Calculated properties

PBEsol, Reuss's bound at 300 K run on rock-salt ZrP finished: PBEsol-calculated K_Reuss at 300 K = 142 GPa
PBEsol, Reuss's bound at 300 K run on Zr5Ir3N in P63/mcm, hexagonal finished: PBEsol-calculated K_Reuss at 300 K = 190.1 GPa
PBEsol, Reuss's bound at 300 K run on Hf3Al2 in P42/mnm, tetragonal finished: PBEsol-calculated K_Reuss at 300 K = 118 GPa
PBEsol, Reuss's bound at 300 K run on PmAlSi in I41md finished: PBEsol-calculated K_Reuss at 300 K = 87 GPa
PBEsol, Reuss's bound at 300 K run on RhSb3 in Im-3, cubic finished: PBEsol-calculated K_Reuss at 300 K = 97.3 GPa [measured: bulk modulus 95 GPa (skutterudite)]
PBEsol, Reuss's bound at 300 K run on Th2MoC2 in I4/mmm finished: PBEsol-calculated K_Reuss at 300 K = 140 GPa
PBEsol, Reuss's bound at 300 K run on TaNbSn in Cmcm, orthorhombic finished: PBEsol-calculated K_Reuss at 300 K = 167.1 GPa
PBEsol, Reuss's bound at 300 K run on TbMg3 in Fm-3m, cubic finished: PBEsol-calculated K_Reuss at 300 K = 39.9 GPa
PBEsol, Reuss's bound at 300 K run on Zr5NiBi3 in P63/mcm, hexagonal finished: PBEsol-calculated K_Reuss at 300 K = 108.4 GPa
PBEsol, Reuss's bound at 300 K run on HgPb5Bi2 in Pmmm, orthorhombic finished: PBEsol-calculated K_Reuss at 300 K = 43.7 GPa
PBEsol, Reuss's bound at 300 K run on MgHfN2 in I41/amd, tetragonal finished: PBEsol-calculated K_Reuss at 300 K = 189 GPa
PBEsol, Reuss's bound at 300 K run on La3MgO in Pm-3m, cubic finished: PBEsol-calculated K_Reuss at 300 K = 59 GPa
PBEsol, Reuss's bound at 300 K run on PrMgPdZn3 in R3m finished: PBEsol-calculated K_Reuss at 300 K = 81.4 GPa
PBEsol, Reuss's bound at 300 K run on CaPr2Cu4P4 in P-3m1, trigonal finished: PBEsol-calculated K_Reuss at 300 K = 92.1 GPa
PBEsol, Reuss's bound at 300 K run on rock-salt YbTe finished: PBEsol-calculated K_Reuss at 300 K = 42.6 GPa [measured: bulk modulus 46 GPa]
PBEsol, Reuss's bound at 300 K run on Cu2S in P43212 finished: PBEsol-calculated K_Reuss at 300 K = 103.7 GPa